Q: What does DFT (PBE) give for Pt8SiGe3 (P-6m2)?
A: The density is 15.75 g/cm³, the avg. NN distance r_NN is 2.547 angstrom, the lattice constant a is 4.183 angstrom, the lattice constant c is 12.57 angstrom and the mean first-shell distance at the Pt site is 2.876 angstrom.